Calculated properties

ωB97M-V//ωB97X-D3(BJ) gives the gas-phase dissociation GeF(dmamp)⁻ (rearranged) → Ge(dmamp)⁻ (rearranged) + F (dmamp: 1-dimethylamino-2-methyl-2-propoxo) (remark: not checked against measurements; the ion is at best metastable; a dipole-bound anion wouldn't show in this basis) a dissociation energy at 0 K of 5.47 eV.

ωB97M-V//ωB97X-D3(BJ) predicts that gaseous RuFCl2 (name: dichlorofluororuthenium) has an electronic energy of the doublet relative to the quartet of 0.42 eV.